DFT results

bare (0001) face of ruthenium, reaction RuCpEt(CO)2 → C9H9O2Ru* + H* (by C-H scission; RuCpEt(CO)2 = dicarbonyl(cyclopentadienyl)(ethyl)ruthenium) at a full inhibitor layer of acetylacetone (enol) (bound by Hacac → C5H7O2* + ½ H2; 2.5 per nm²), less one molecule per cell,, surface cell area 1.57 nm²
functional: r2SCAN+rVV10
remark: not checked against measurements
transition-state energy (relative to the separated reactants): -0.84 eV
activation barrier (from the adsorbed state): 0.08 eV
shift of the transition-state energy by the inhibitor (inhibited less uninhibited surface, each at its best site): 2.20 eV
reaction energy (from the separated reactants to the adsorbed products): -1.34 eV

amorphous SiO2 with 4.1 OH per nm², reaction O-[C4H12NSi]* + HfCp2Cl2 → O-Hf(C5H5)2Cl* + [C4H12NSi]Cl (HfCp2Cl2 = dichlorobis(cyclopentadienyl)hafnium) at a full inhibitor layer of bis(dimethylamino)dimethylsilane (bound by SiMe2(NMe2)2 + H* → SiC4H12N* + C2H7N; 2.1 per nm²), less one molecule per cell,, 1.45 nm² cell
functional: rev-vdW-DF2//r2SCAN+rVV10
remark: not checked against measurements; a spectator ligand has slipped on or left its metal; one patch of a glass that a learned potential made; the reference layer relaxed to a lower form; the slab has a lower form
transition-state energy (relative to the separated reactants): 2.15 eV
activation barrier (from the adsorbed state): 2.96 eV

amorphous Al2O3 with 7.2 OH per nm², reaction O-H* + Mo(NtBu)2(NMe2)2 → O-Mo(NtBu)2(NMe2)* + HNMe2 (Mo(NtBu)2(NMe2)2 = bis(tert-butylimido)bis(dimethylamido)molybdenum) at a full inhibitor layer of butylphosphonic acid (bound by BuPO3H2 + OH* → PC4H10O3* + H2O; 5.4 per nm²), 1.11 nm² cell
functional: optB88-vdW//r2SCAN+rVV10
remark: not checked against measurements; from a constrained structure, not a true saddle; one patch of a glass that a learned potential made; the reference layer relaxed to a lower form; the slab has a lower form
transition-state energy (relative to the separated reactants): 17.84 eV
shift of the transition-state energy by the inhibitor (inhibited less uninhibited surface, each at its best site): 19.12 eV

amorphous Si3N4 surface with 4.3 NH2 nm⁻² and 4.3 NH nm⁻², reaction N-H* + HfI4 → N-HfI3* + HI at a full inhibitor layer of acetic acid (bound by AcOH + NH2* → C2H3O2* + NH3; 4.3 per nm²), surface cell area 1.16 nm²
functional: rev-vdW-DF2//r2SCAN+rVV10
remark: not checked against measurements; its edge-sharing tetrahedra may be unusually reactive; one patch of a glass that a learned potential made; the slab has a lower form
transition-state energy (relative to the separated reactants): 0.69 eV
activation barrier (from the adsorbed state): 1.73 eV
shift of the transition-state energy by the inhibitor (inhibited less uninhibited surface, each at its best site): 1.80 eV
reaction energy (from the separated reactants to the adsorbed products): 0.10 eV
reaction energy (from the separated reactants to the separated products): 0.11 eV

bare (110) face of tungsten, reaction Hf(NEtMe)4 → C12H31HfN4* + H* (by C-H scission; Hf(NEtMe)4 = tetrakis(ethylmethylamido)hafnium) at a full inhibitor layer of ethanol (bound by EtOH → C2H5O* + ½ H2; 6.7 per nm²), less one molecule per cell,, surface cell area 1.48 nm²
functional: rev-vdW-DF2//r2SCAN+rVV10
remark: not checked against measurements; the reference layer relaxed to a lower form
transition-state energy (relative to the separated reactants): 1.24 eV
activation barrier (from the adsorbed state): 1.96 eV
shift of the transition-state energy by the inhibitor (inhibited less uninhibited surface, each at its best site): 4.07 eV
reaction energy (from the separated reactants to the adsorbed products): 0.39 eV

a-HfO2 (6.7 OH/nm²), reaction [C2H3O2]* + HfCl4 → Cl* + [C2H3O2]HfCl3* at a full inhibitor layer of acetic acid (bound by AcOH + OH* → C2H3O2* + H2O; 6.7 per nm²), less one molecule per cell,, surface cell area 1.19 nm²
functional: rev-vdW-DF2//r2SCAN+rVV10
remark: not checked against measurements; an unconfirmed saddle; one patch of a glass that a learned potential made
transition-state energy (relative to the separated reactants): -0.06 eV
activation barrier (from the adsorbed state): 1.33 eV